| Formula | Space group | Case | Method | Remark | Result |
|---|---|---|---|---|---|
| zinc monosulfide (ZnS) | P3m1 | Hf_Zn (site 2 of 8), site fraction 1/24 | r²SCAN+D3(BJ)-ATM | doubtful: the moment doesn't fit the electron count, so bands are partly filled on this k-mesh | net spin moment of the cell 1.875 μB; largest spin moment on one atom 0.793 μB |
| Ruddlesden-Popper distrontium titanate | I4/mmm | Na_Sr, site fraction 1/10 | r²SCAN+D3(BJ) | - | net spin moment of the cell 1 μB; largest spin moment on one atom 0.120 μB |
| Mg2Zr3O8 | C2/m | Sb_Zr (site 2 of 2), site fraction 1/6 | r²SCAN | doubtful | net spin moment of the cell 0.500 μB; largest spin moment on one atom 0.096 μB |
| Tl2ZrBr6 | C2/m | Pb substituting for Tl, 1 in 8 | r²SCAN+rVV10 | - | net spin moment of the cell 1 μB; largest spin moment on one atom 0.520 μB |
| Cu2CdSiS2Se2 | C2 | Bi_Cd, site fraction 1/4 | r²SCAN | doubtful: the moment doesn't fit the electron count, so bands are partly filled on this k-mesh | net spin moment of the cell 0.778 μB; largest spin moment on one atom 0.240 μB |
| BaRhSbO6 | P312 | Pt_Rh, site fraction 1/6 | SOGGA | - | net spin moment of the cell 11 μB; largest spin moment on one atom 1.076 μB |
| HAlSO5 | C2/c | Pb substituting for Al, 1 in 4 | SCAN | - | net spin moment of the cell 1 μB; largest spin moment on one atom 0.273 μB |
| LaZnPS | R-3m | V_Zn^0, simulation box of 32 atoms | r²SCAN | doubtful: the moment doesn't fit the electron count, so bands are partly filled on this k-mesh | net spin moment of the cell 1.485 μB; largest spin moment on one atom 0.157 μB |
| cesium nonachlorodibismuthate (Cs3Bi2Cl9) | P321 | Pb_Bi, site fraction 1/4 | r²SCAN | - | net spin moment of the cell 1 μB; largest spin moment on one atom 0.202 μB |
| Co3CuAl3 | R3m | Hg substituting for Al (next to 6 Al and 6 Co), 8.33% Hg | optPBE-vdW | doubtful: the result may have an error that comes from the set-up or the analysis | net spin moment of the cell 13.82 μB |
| Mg5CuO6 | C2/m | Ag_Cu, site fraction 1/4 | HISS | doubtful: a missing or small moment may come from starting with too little spin, or none | net spin moment of the cell 2 μB |
| Ga7Te10 | R32 | Co_Te (site 2 of 5), site fraction 1/20 | BEEF-vdW | - | net spin moment of the cell 0.997 μB; largest spin moment on one atom 0.988 μB |
| Sc2Ga2GeO8 | C2/m | V_Sc^0, simulation box of 26 atoms | LDA | doubtful: the moment doesn't fit the electron count, so bands are partly filled on this k-mesh | net spin moment of the cell 1.933 μB; largest spin moment on one atom 0.641 μB |
| sodium monouranate (Na2UO4) | Pbam | Ca_Na, site fraction 1/8 | DD-RSH-CAM | - | net spin moment of the cell 1 μB |
| wurtz-stannite Ag2CdSiS4 | - | Ga_Cd, site fraction 1/4 | LDA | doubtful | net spin moment of the cell 0.360 μB; largest spin moment on one atom 0.084 μB |
| 2H-tungsten(IV) selenide | - | Ce_W, site fraction 1/8 | rVV10 | doubtful: the moment doesn't fit the electron count, so bands are partly filled on this k-mesh | net spin moment of the cell 1.062 μB; largest spin moment on one atom 0.151 μB |
| Rb3ErP2O8 | P-3m1 | Cs_Rb (12-fold site), 16.7% Cs-doped | PBEsol+U | - | net spin moment of the cell 6 μB; largest spin moment on one atom 2.963 μB |
| TiGeO4 | Pmmm | N_O (next to 3 Ge), 12.5% N-doped | GGA-PBEsol | - | net spin moment of the cell 1 μB; largest spin moment on one atom 0.666 μB |
| ordered Hf0.8Zr0.2S0.2Se1.8 | P3m1 | V_Hf^0 (site 1 of 4), simulation box of 45 atoms | LDA | doubtful | net spin moment of the cell 0.034 μB |
| delafossite copper indium oxide | R-3m | Mn_In, site fraction 1/7 | SCAN | - | net spin moment of the cell 4 μB; largest spin moment on one atom 3.954 μB |
| HfGe3Si2N8 | C2/m | C substituting for N (next to 1 Ge, 1 Hf and 2 Si), 1 in 16 | r²SCAN | - | net spin moment of the cell 0.997 μB; largest spin moment on one atom 0.376 μB |
| In7P5Sb2 | Cm | Fe_In (site 6 of 7), site fraction 1/21 | r²SCAN | doubtful: the moment doesn't fit the electron count, so bands are partly filled on this k-mesh | net spin moment of the cell 4.111 μB; largest spin moment on one atom 3.368 μB |
| Sr2CaP2O8 | R-3m | Ge_P, site fraction 1/8 | DD-RSH-CAM | - | net spin moment of the cell 1 μB |
| Cu3PS2Se2 | Pmn2_1 | I_Se (site 1 of 2), site fraction 1/8 | PBEsol+D3(BJ) | - | net spin moment of the cell 0.999 μB; largest spin moment on one atom 0.233 μB |